{"formula": "orthorhombic BaAu2SnS4", "sg": "#23", "xc": "derived from AMSET without the carriers' screening of phonons (r²SCAN's bands fitted to HSE06's, with spin-orbit coupling), and from the phonons' Boltzmann equation (r²SCAN+rVV10)", "ZT_max (p-type, T = 600 K, κ_ph scaled from 300 K)": 0.25}
{"formula": "monoclinic Rb2GaAlSn4", "sg": "#9", "case": "temperature: 300", "xc": "derived from AMSET without the carriers' screening of phonons (r²SCAN's bands fitted to HSE06's, with spin-orbit coupling), and from the phonons' Boltzmann equation (r²SCAN)", "ZT_max (p-type, T = 600 K, κ_ph scaled from 300 K)": 2.70}